Computed values

Calculations on CsUAuTe3 in Cmcm (biaxial ε∥ = +2.4%, (010) plane) with LDA yield a near-Fermi-level density of states (DOS, window half-width ≈ 0.4 eV) of 1.180 states/eV per atom, a spin polarization near the Fermi level of 98.90 %, a maximum local spin moment of 2.021 μB, an energy relative to the unstrained structure of 7.291 meV/atom and a half-trace of the in-plane stress tensor (compression negative) of 1.358 GPa.
With HSE06, we obtain for Ta2TiNb12 in I4/m (-0.75% uniaxial strain parallel to [001]) a calculated bandgap energy of 0.0 eV.
Calculations on PbZrO3 in R-3c (+1.5% shear strain between [1-100] and [0001]) with HSE06 yield a mean NN distance of 2.187 Å, a shortest center-to-vertex distance in the O coordination polyhedron of 2.094 Å and a largest O–ligand distance in the first coordination shell of 2.102 Å.
Calculations on Mg5In in Amm2 with r2SCAN yield a mean atomic volume of 23 Å³/atom.
Calculations on CdHgZn2S4 in Ama2 with PBEsol+D3(BJ) yield a direction-averaged hole mass mh (harmonic mean) of 0.258 m₀.
Calculations on CaP2O4 in I4/mmm with SCAN yield a direction-averaged hole mass mh (harmonic mean) of 0.582 m₀.
With SCAN, we obtain for C14H12CoN2O10 in P-1 (remark: doubtful: the run may have ended in a false, metastable or unconverged electronic or spin state) a magnetization M of 0.0 μ_B/atom.
Calculations on La2NiTiO6 in R-3 with r²SCAN+rVV10 (remark: not the ground state; doubtful: it includes the strain energy of another functional's geometry) yield a heat of formation of -3.3 eV per atom.
With r2SCAN, we obtain for Zr4AuIn3 in P4/mmm a bulk modulus K of 107 GPa.
Calculations on LaAu3O4 in Pm-3n with HSEsol yield a calculated bandgap energy of 0.0 eV.
With MACE-MPA-0 (machine-learned potential), we obtain for KLuTe2 in R-3m a G_VRH of 16.44 GPa, an E_VRH of 41.23 GPa, a C11 of 53.97 GPa, a C12 of 14.85 GPa, a C13 of 17.09 GPa and a C33 of 45.93 GPa.
Calculations on MgPb2Sn2S5 in R3m with revTPSS (remark: doubtful: it includes the strain energy of another functional's geometry) yield a heat of formation of -0.7 eV per atom.
Calculations on tau-MnAl in P4/mmm with r²SCAN+SOC yield a magnetization M of 1.4 μ_B/atom.
With PBEsol, we obtain for ZnS2O7 in P-1 a heat of formation of -1.4 eV per atom.
With HSE06+D3(BJ), we obtain for C6H4Br2O2S in Pc (biaxial ε∥ = +2%, (001) plane) a calculated lowest direct bandgap of 4.250 eV and a direction-averaged hole mass mh (harmonic mean) of 5.180 m₀.
With HSE06, we obtain for BaCu2Si in Pmmn a calculated bandgap energy of 0.0 eV.
Calculations on tetrataenite (FeNi) with PBEsol yield a min. optical phonon freq. at Γ (imag. as negative) of 213.0 1/cm.
Calculations on InAl3As3P in Amm2 (+3% shear strain between [100] and [001]) with PBEsol yield a photon energy at which the absorption coefficient reaches 10 μm⁻¹ of 2.318 eV, an optical reflectance for 589 nm light of 35.63 %, a real refractive index (589 nm) of 3.941, an extinction coefficient k at 589 nm of 0.279, a real refractive index (193 nm) of 1.111 and an extinction coefficient k at 193 nm of 2.558.
With PBEsol, we obtain for LiBa2O6Br in Fm-3m (remark: doubtful) an average high-frequency dielectric constant of 4.536 and a static refractive index n(0) averaged over directions of 2.130.
Calculations on paraelectric LiNbO3 with HSE06 yield an effective mass of electrons of 0.59 m₀.
With SevenNet-0 (machine-learned potential), we obtain for Sc4Bi2SeS in I-4m2 a min. optical phonon freq. at Γ (imag. as negative) of -92.31 1/cm.
Calculations on Sc2Se3 in Fddd (biaxial ε∥ = -2%, (001) plane) with PBEsol yield a mean atomic volume of 22 Å³/atom.
Calculations on CsNa2TaSe3O in Cm (at a pressure of 3 GPa) with LAK yield a direction-averaged hole mass mh (harmonic mean) of 1.168 m₀.
With PBEsol, we obtain for Cd5Ir6Al in Immm a calculated bandgap energy of 0.0 eV.
With HSE06+D3, we obtain for SbTeBr in P3m1 (in the SbSeBr lattice) a mean NN distance of 2.935 Å and an average distance from the Te site to its 3 nearest neighbors of 2.902 Å.
With MACE-MPA-0 (machine-learned potential), we obtain for CeCuCd in P-62m (remark: doubtful: it relaxed to a cell whose proportions differ from the given one's by over 8%) a mean atomic volume of 22 Å³/atom.
Calculations on V3Co4Ge2Si2 in Immm with MACE-MPA-0 (machine-learned potential) yield a mean atomic volume of 13 Å³/atom.
With PBEsol, we obtain for Ba3Sr2CaPd3Ag3 in C2 (biaxial ε∥ = -1%, (100) plane) a near-Fermi-level density of states (DOS, window half-width ≈ 0.4 eV) of 0.511 states/eV per atom, an energy relative to the unstrained structure of 1.226 meV/atom and a half-trace of the in-plane stress tensor (compression negative) of -0.699 GPa.
Calculations on SnPtO4 in P2/m with HSE06 yield a calculated bandgap energy of 1.8 eV.
With PBEsol, we obtain for Ba2GeTe3 in P-3m1 (remark: without LO-TO splitting) a maximum zone-center phonon frequency (no LO-TO splitting) of 136 1/cm.
With HISS, we obtain for Pd2Si in P-62m (-1% biaxial strain in the (10-10) plane) a near-Fermi-level density of states (DOS, window half-width ≈ 0.2 eV) of 0.152 states/eV per atom, an energy relative to the unstrained structure of 1.663 meV/atom and a half-trace of the in-plane stress tensor (compression negative) of -2.058 GPa.
With BLYP, we obtain for GaSiP in R3m a direction-averaged hole mass mh (harmonic mean) of 0.214 m₀.